DFT results

| Compound | Symmetry | Case | Theory | Remark | Result |
|---|---|---|---|---|---|
| Si0.5Ge0.5(100), with OH on each dimer's Si and H on its Ge, on alternate sides of the row | - | band of the Si-O stretch of OH bonded to Si (mixed with the bend of OH bonded to Si; motion of the slab's own bonds; the higher in wavenumber of 2 such; 3 modes per cell), 1.2 nm² cell | rev-vdW-DF2 | one random arrangement of the alloy | intensity-weighted harmonic frequency ΣI_iω_i/ΣI_i 855 cm^-1 |
| hydroxylated (001) face of monoclinic-phase ZrO2 with bridge-bonded OH at an areal density of 7.5 nm⁻² | - | band of the bend of OH bonded to Mo and two Zr (mixed with the bend of OH bonded to two Zr; the higher in wavenumber of 2 such; one mode per cell) at the reacting site after the step O-H* + MoO2Cl2 → O-MoO2Cl* + HCl, simulation cell of 1.1 nm² | r2SCAN+rVV10 | such values missed their lab check in r2SCAN+rVV10; the product may have lower forms | harmonic frequency 769 cm^-1 |
| amorphous SiO2 with 4.1 OH/nm² | - | band of the C-C stretch of CH3 bonded to C (mixed with the N-C stretch of CH2 bonded to C and N; the lower in wavenumber of 2 such; 2 modes per cell) at the reacting site after the step O-H* + O-Hf(NEtMe)3* → (O)2Hf(NEtMe)2* + HNEtMe (earlier: Hf(NEtMe)4 binds at O-H and loses NEtMe as HNEtMe), simulation cell of 1.5 nm² | PBEsol | such values missed their lab check in r2SCAN+rVV10; one small patch, and a learned potential made the glass; the product may have lower forms | intensity-weighted harmonic frequency ΣI_iω_i/ΣI_i 886 cm^-1 |
| hydroxylated (-111)-oriented monoclinic HfO2 surface with 2.3 × 10¹⁴ terminal and 2.3 × 10¹⁴ bridging OH per cm² | - | band of the Mo-O stretch of O bonded to Mo (one mode per cell) at the reacting site before the step O-MoF5* + H2O → O-MoF4(OH)* + HF (earlier: MoF6 binds at O-H and loses F as HF), simulation cell of 1.3 nm² | rev-vdW-DF2 | such values missed their lab check in r2SCAN+rVV10; other bonds also changed, which the equation doesn't show | harmonic frequency 996 cm^-1 |
| wurtzite ZnO | P63mc, no. 186 | S_O-Na_Zn complex, charge +3, C1 but nearly Cs symmetry, local vibrational mode: the 2nd highest of 6 found about its light atoms, an asymmetric O-S-O stretch | PBEsol at r2SCAN's lattice | its lab check passed, but had no case like this; further local modes may be missing | harmonic vibrational frequency 722 cm^-1 |
| GaN(10-10) surface with each top-layer Ga capped by one NH2 and each top-layer N by one H | - | band of the antisymmetric C-H stretch of CH3 bonded to Si (6 modes per cell) at the reacting site after the step N-H* + SiMe3(NMe2) → N-SiMe3* + HNMe2, simulation cell of 1.0 nm² | r2SCAN+rVV10 | the product may have lower forms | intensity-weighted harmonic frequency ΣI_iω_i/ΣI_i 3093 cm^-1; fundamental frequency in the Morse oscillator model 2966 cm^-1; harmonic wavenumber after deuteration (H → D) 2287 cm^-1 |
| bare Ir(111) | - | band of the Ir-H stretch of IrH bonded to 9 Ir (one mode per cell) at the reacting site after the step H2O → OH* + H* (H2O dissociates at a bond to H), 1.0 nm² cell | PBEsol | such values missed their lab check in r2SCAN+rVV10; the product may have lower forms | harmonic frequency 2103 cm^-1 |
| bare Ru(0001) | - | band of the rock of CH3 bonded to O (2 modes per cell) at the reacting site before the step OMe* → H2C=O* + H* (earlier: OMe is adsorbed alone), 1.0 nm² cell | r2SCAN+rVV10 | such values missed their lab check in r2SCAN+rVV10 | intensity-weighted harmonic frequency ΣI_iω_i/ΣI_i 1155 cm^-1; harmonic wavenumber after deuteration (H → D) 900 cm^-1 |
| hydroxyl-terminated bixbyite Y2O3(111) with 3.1 bridging OH groups per square nanometer | - | band of the antisymmetric C-H stretch of CH3 bonded to Si (6 modes per cell) at the reacting site after the step O-H* + SiMe3(NMe2) → O-SiMe3* + HNMe2, simulation cell of 1.9 nm² | rev-vdW-DF2 | such values missed their lab check in r2SCAN+rVV10; the product may have lower forms | intensity-weighted harmonic frequency ΣI_iω_i/ΣI_i 2985 cm^-1 |
| 3C-SiC | F-43m | B on Si's site next to P on Si's site, 3C polytype, charge 0, Cs symmetry, local vibrational mode: the highest of 4, mostly of atoms other than the defect's P and B, in a phonon gap | HSE06 at r2SCAN's lattice | its lab check passed, but had no case like this | harmonic vibrational frequency 728 cm^-1 |
| 2H-WSe2 | P63/mmc, no. 194 | V_W-O_Se complex, 2H polytype, at the measured lattice, charge -2, C1 but nearly Cs symmetry, local vibrational mode: the highest of 3 | PBEsol | the ground state's spin is unsure | harmonic wavenumber for a supercell of 72 lattice sites with single-k-point sampling 595 cm^-1 |
| (0001) surface of β-Si3N4 bearing 6.0 NH2 and 6.0 NH per square nanometer | - | band of the rock of CH2 bonded to two C (mixed with the bend of CH bonded to two C and Ru; the lower in wavenumber of 2 such; one mode per cell) at the reacting site after the step Ru(chd)(CO)3 → Ru(chd)(CO)2* + CO (chd = 1,3-cyclohexadiene), simulation cell of 1.5 nm² | PBEsol | such values missed their lab check in r2SCAN+rVV10; the product may have lower forms | harmonic frequency 779 cm^-1 |
| zinc-blende GaP | F-43m | Mg on Ga's site next to N on P's site, charge -1, C3v symmetry, local vibrational mode: the 3rd highest of 3, in a phonon gap | PBEsol at r2SCAN's lattice | its lab check passed, but had no case like this | harmonic wavenumber for a supercell of 64 lattice sites with single-k-point sampling 264 cm^-1 |
| Mo(110) with 0.5 ML O in threefold hollows, (2×1) | - | gain peak (mostly the rock of CH3 bonded to N) in the infrared difference spectrum (after less before, reacting groups only, field normal to the surface, 20 cm-1 line width) of the step SiMe3(NMe2) → SiMe3* + NMe2*, simulation cell of 1.1 nm² | r2SCAN+rVV10 | such values missed their lab check in r2SCAN+rVV10; the product may have lower forms | harmonic frequency 1209 cm^-1 |
| uncovered (111) face of aluminum | - | band of the bend of CH bonded to two C (mixed with the C-C stretch of CH bonded to two C; the 4th highest in wavenumber of 6 such; one mode per cell) at the reacting site after the step RuCp2 → Ru(C5H5)* + C5H5*, simulation cell of 1.1 nm² | r2SCAN+rVV10 | such values missed their lab check in r2SCAN+rVV10; the product may have lower forms | harmonic frequency 1002 cm^-1; harmonic wavenumber after deuteration (H → D) 770 cm^-1 |
| amorphous InGaZnO4 with 6.9 OH/nm² | - | band of the rock of CH3 bonded to C (the highest in wavenumber of 4 such; one mode per cell) at the reacting site before the step O-AlMe(OiPr)* + H2O → O-Al(OH)(OiPr)* + CH4 (earlier: AlMe2(OiPr) monomer binds at O-H and loses Me as CH4), simulation cell of 1.2 nm² | PBEsol | such values missed their lab check in r2SCAN+rVV10; one small patch, and a learned potential made the glass | harmonic frequency 1154 cm^-1 |